| crystal | space group | case | method | remark | result |
|---|---|---|---|---|---|
| (100) Au₂GeSb surface | Pmmn | thickness t = 12.5 Å | HSE06 | - | DOS within ~0.2 eV of E_F 0.351 states/eV per atom |
| (112̄0) YSeF surface | P6₃/mmc | thickness t = 5.9 Å | r²SCAN | - | surface formation energy 0.89 J m-2 |
| InGa₅AlAs₇ | R3m | neutral Vac_As (site 7 of 7), 42-atom cell, chemical potentials of the pure elements | r2SCAN+D3(BJ)-ATM | doubtful | E_f 3.81 eV |
| Nb5Ir4Pd | P4/mmm | (110) surface, 4.0 Å film | HSE06 | doubtful: it includes the strain energy of another functional's geometry | surface formation energy 2.68 J m-2 |
| ZrReS4 | - | Bi substituting for Re in a sheet, 1 in 6 | HLE17 | - | DOS within ~0.4 eV of E_F 0.403 states/eV per atom |
| Cs₅HBr₄ | Fmmm | S_Br (site 2 of 2), 1 out of 12 | r²SCAN | doubtful: the run may have ended in a false, metastable or unconverged electronic or spin state | total spin moment per cell 1 μB; maximum spin magnetic moment on a single atom 0.627 μB |
| ScZrRuIn | P4mm | - | r²SCAN | - | volume per atom 19.5 A^3/atom |
| (100) CaAl₄ surface | I4/mmm | thickness t = 10.7 Å | PBEsol+D4 | - | work function φ 3.89 eV |
| AgBi₃Te₄ | I4/mmm | - | HSE06 | - | DOS within ~0.4 eV of E_F 0.415 states/eV per atom |
| TaWAl6 | Cmmm | - | LDA | - | DOS within ~0.4 eV of E_F 0.393 states/eV per atom |
| SnGe₂Si₄C₃ | Cm | - | r²SCAN | - | ρ 4.670 g/cm³; mean distance to the closest neighbouring atom 2.045 angstrom; a 19.63 angstrom; unit-cell edge length b 3.202 angstrom; unit-cell edge length c 4.792 angstrom; β (conventional cell) 103.3 deg |
| HgCN₂ | P2₁/c | Cd_Hg, 1 out of 8 | rVV10 | - | computed largest energy gap near the Fermi level 1.551 eV; computed electronic gap between occupied and empty levels 1.551 eV |